First-principles data

According to AM05, manganese-site bismuth (Bi$_{Mn}$) in L10 MnAl (1 in 16) has a DOS within ~0.4 eV of E$_{F}$ of 0.630 states/eV per atom, a spin polarization near E$_{F}$ of -33.65 %, a net magnetic moment of the simulation cell (spin only) of 36.57 μ_B and a maximum atom-resolved spin moment of 2.660 μ_B.

At the HSE level, a neutral zirconium vacancy defect (Vac$_{Zr}$) (site 2 of 3) in trigonal ZrTaC$_{2}$ [P3m1, trigonal] (36-atom cell) shows a DOS within ~0.4 eV of E$_{F}$ of 0.221 states/eV per atom.

At the GGA-PBEsol level, Ba2ScIrO6 [Fm-3m] shows a DOS within ~0.4 eV of E$_{F}$ of 0.434 states/eV per atom, a spin polarization near E$_{F}$ of -17.70 % and a maximum atom-resolved spin moment of 0.788 μ_B.

According to TM, tetragonal TiCoAl [I4mm, tetragonal] has a DOS within ~0.4 eV of E$_{F}$ of 0.943 states/eV per atom.

At the MS-PBEl level, a neutral gallium self-interstitial (Ga$_{i}$) in rhombohedral Ag$_{3}$Ga$_{2}$Al$_{6}$ [R$\bar{3}$m, rhombohedral] (44-atom cell) shows a DOS within ~0.4 eV of E$_{F}$ of 0.343 states/eV per atom.

According to vdW-DF3-opt1, strontium-site cadmium (Cd$_{Sr}$) in orthorhombic Sr$_{2}$CuO$_{3}$ [Immm, orthorhombic] (1 in 10) has a DOS within ~0.4 eV of E$_{F}$ of 0.130 states/eV per atom.

At the rev-vdW-DF2 level, monoclinic CdSnAsSb [Cm, monoclinic] shows a DOS within ~0.4 eV of E$_{F}$ of 0.119 states/eV per atom.

At the BEEF-vdW level, germanium-site bismuth (Bi$_{Ge}$) in tetragonal Zr$_{4}$AuGe [P4/mcc, tetragonal] (1 in 4) shows a DOS within ~0.4 eV of E$_{F}$ of 0.939 states/eV per atom.

According to r²SCAN+SOC, the neutral nitrogen interstitial (N$_{i}$) in tetragonal YPdAl$_{5}$ [P4/mmm, tetragonal] (28-atom cell) has a DOS within ~0.4 eV of E$_{F}$ of 0.268 states/eV per atom.

At the r²SCAN+rVV10 level, Mo3Co2N [P4132] shows a DOS within ~0.4 eV of E$_{F}$ of 0.812 states/eV per atom, a spin polarization near E$_{F}$ of -46.15 % and a maximum atom-resolved spin moment of 1.629 μ_B.

At the r²SCAN level, a neutral indium vacancy defect (Vac$_{In}$) (site 1 of 3) in tetragonal In$_{5}$Sn$_{3}$ [P4/mmm, tetragonal] (32-atom cell) (remark: doubtful) shows a DOS within ~0.4 eV of E$_{F}$ of 0.450 states/eV per atom.

At the r²SCAN-L level, a neutral Li interstitial in Hf2S2SeTe [P1] (24-atom cell) shows a DOS within ~0.4 eV of E$_{F}$ of 0.276 states/eV per atom.

At the HSE12+SOC level, Ta3Nb5 [Im-3m] shows a DOS within ~0.4 eV of E$_{F}$ of 1.074 states/eV per atom.

At the r²SCAN+SOC level, a neutral calcium antisite on the platinum site (Ca$_{Pt}$) (5-fold site) in tetragonal Ca$_{2}$Pt$_{3}$CuAl$_{4}$ [P$\bar{4}$m2, tetragonal] (30-atom cell) shows a DOS within ~0.4 eV of E$_{F}$ of 0.440 states/eV per atom.

According to r²SCAN+SOC, Zn substituting for Ag in CaAu10Ag2 [P-1] (1 in 4) has a DOS within ~0.4 eV of E$_{F}$ of 0.269 states/eV per atom.

At the r²SCAN level, germanium-site beryllium (Be$_{Ge}$) in L12 Ni$_{3}$Ge [Pm$\bar{3}$m, cubic] (1 in 8) shows a DOS within ~0.4 eV of E$_{F}$ of 0.601 states/eV per atom, a spin polarization near E$_{F}$ of -27.26 %, a net magnetic moment of the simulation cell (spin only) of 3.305 μ_B and a maximum atom-resolved spin moment of 0.205 μ_B.